DFT results

GaBP₂ in #160, under biaxial strain of -1% in the (0001) plane | PET-OMAD-S (machine-learned potential) | energy relative to the unstrained cell 2.085 meV/atom | mean in-plane stress, positive in tension -2.244 GPa
NiCo₃Si₈ in #12, under biaxial strain of +1% in the (001) plane | MACE-MPA-0 (machine-learned potential) | energy relative to the unstrained cell 1.927 meV/atom | mean in-plane stress, positive in tension 2.328 GPa
ordered Mg₁.₅Zn₀.₅SnO₄ in #166, +1.6% strain applied along the [0001] axis | rigid-ion Morse (force field) | energy relative to the unstrained cell 2.134 meV/atom | uniaxial stress, positive in tension 3.733 GPa
ordered Mg₀.₂₅Zn₀.₇₅O in #160, under biaxial strain of -1.5% in the (10-10) plane | rigid-ion Morse (force field) | energy relative to the unstrained cell 2.849 meV/atom | mean in-plane stress, positive in tension -2.560 GPa
ordered NbW₀.₅Mo₀.₅S₄ in #8, under biaxial strain of -3.6% in the (100) plane | PBE+D3(BJ) | energy relative to the unstrained cell 40.99 meV/atom | mean in-plane stress, positive in tension -10.65 GPa
Sr2SiCO6 in R32, +3% biaxial strain in the (0001) plane, other dimensions held | PET-OMat-S (machine-learned potential) | energy relative to the unstrained cell 13.36 meV/atom | mean in-plane stress, positive in tension 4.175 GPa
Zn₂HfBa in #123, +2% strain applied along the [110] axis | SevenNet-l3i5 (machine-learned potential) (remark: doubtful: it relaxed to a cell whose proportions differ from the given one's by over 8%) | energy relative to the unstrained cell 2.487 meV/atom | uniaxial stress, positive in tension 1.603 GPa
alpha-Ta₂C in #164, (0001)-plane biaxial strain: -1.5%, cell clamped out of plane | PET-MAD-S 1.6 (machine-learned potential) | energy relative to the unstrained cell 10.99 meV/atom | mean in-plane stress, positive in tension -8.599 GPa
ordered MoSSe₀.₇₅Te₀.₂₅ in #156, under biaxial strain of +2.25% in the (0001) plane | GFN1-xTB (tight binding) (remark: doubtful: it relaxed to a cell whose proportions differ from the given one's by over 8%) | energy relative to the unstrained cell 9.200 meV/atom | mean in-plane stress, positive in tension 3.312 GPa
SnSi3Ge4 in Amm2, -3% biaxial strain in the (001) plane | LDA | energy relative to the unstrained cell 18.51 meV/atom | mean in-plane stress, positive in tension -4.680 GPa
AlSb, 2D form, uniaxially strained in-plane by +1.5%, normal to a shortest lattice vector | PBEsol (remark: doubtful) | energy relative to the unstrained cell -0.785 meV/atom
ordered GaSb₀.₂₅As₀.₅P₀.₂₅ in #111, under biaxial strain of +2% in the (001) plane | PET-OMAD-S (machine-learned potential) | energy relative to the unstrained cell 5.355 meV/atom | mean in-plane stress, positive in tension 1.782 GPa
beta-MoSi2 in P6222, +1.2% biaxial strain in the (0001) plane | PET-OMAD-S (machine-learned potential) | energy relative to the unstrained cell 4.240 meV/atom | mean in-plane stress, positive in tension 4.157 GPa
GeSe, 2D form, uniaxial strain ε_xx = +3%, x ∥ shortest lattice vector | PET-OMat-S (machine-learned potential) | energy relative to the unstrained cell 2.712 meV/atom | uniaxial stress, positive in tension 0.661 N/m
GaAsP₂, 2D form, uniaxial strain ε_xx = +0.75%, x ∥ shortest lattice vector | PET-OMAD-S+D3(BJ) (machine-learned potential) | energy relative to the unstrained cell 0.263 meV/atom | uniaxial stress, positive in tension 0.424 N/m
BiSbTe₃, 2D form, +0.5% equibiaxial in-plane strain | PET-MAD-S 1.6 (machine-learned potential) | energy relative to the unstrained cell 0.309 meV/atom | mean in-plane stress, positive in tension 0.302 N/m
ordered In₀.₈₇₅Al₀.₁₂₅N in #6, under biaxial strain of -0.5% in the (001) plane | GFN1-xTB (tight binding) | energy relative to the unstrained cell 0.361 meV/atom | mean in-plane stress, positive in tension -0.704 GPa
ordered Ga₀.₅Al₁.₅O₃ in #146, under biaxial strain of +1.5% in the (0001) plane | MACE-MPA-0 (machine-learned potential) | energy relative to the unstrained cell 6.361 meV/atom | mean in-plane stress, positive in tension 7.383 GPa
ordered Si₀.₅Ge₂.₅N₄ in #6, under biaxial strain of +0.8% in the (001) plane | SevenNet-l3i5+D3(BJ) (machine-learned potential) | energy relative to the unstrained cell 1.541 meV/atom | mean in-plane stress, positive in tension 2.526 GPa
alpha-GaLiO₂, -1.2% strain applied along the [11-20] axis | MACE-MPA-0+D3(BJ) (machine-learned potential) | energy relative to the unstrained cell 1.169 meV/atom | uniaxial stress, positive in tension -3.610 GPa
low quartz (SiO₂), under biaxial strain of -2.4% in the (0001) plane | r2SCAN | energy relative to the unstrained cell 5.343 meV/atom | mean in-plane stress, positive in tension -2.469 GPa
ordered Cd₀.₅Hg₀.₅Se₀.₅Te₀.₅ in #160, +1% strain applied along the [0001] axis | PET-OMAD-S (machine-learned potential) | energy relative to the unstrained cell 0.543 meV/atom | uniaxial stress, positive in tension 0.544 GPa
Al₂GaInSc₈N₁₂ in #2, under biaxial strain of -1.5% in the (001) plane | r2SCAN | energy relative to the unstrained cell 8.229 meV/atom | mean in-plane stress, positive in tension -8.339 GPa
beta-Mo₂HfO₈, under biaxial strain of +2% in the (001) plane | SevenNet-0 (machine-learned potential) | energy relative to the unstrained cell 4.972 meV/atom | mean in-plane stress, positive in tension 2.843 GPa